DFT results

Task: estimate the PBEsol on HSE06 geometries result for Al on Ga's site next to Cd on Ga's site in wurtzite GaN in P63mc (charge 0, spin 1/2, about Cs symmetry, nucleus: Ga with 4 N at 1.93 to 1.95 Å, 1.94 Å from the atom with the most spin, mean of 2 alike).
Answer: nuclear quadrupole coupling constant (NQCC) of gallium-69 7.38 MHz and atomic spin population (Voronoi partitioning) 0.000 electrons